crystal; space group; case; functional; remark; result
hexagonal BaMoO3; P63/mmc, #194; neutral Mo self-interstitial, 40-atom supercell, referenced to the pure elements; optPBE-vdW; doubtful: it includes the strain energy of another functional's geometry; defect formation energy 5.99 eV
paratellurite (O2Te); -; Au on the Te site, 1 out of 8; HSE; doubtful: it includes the strain energy of another functional's geometry; energy of substitution 4.90 eV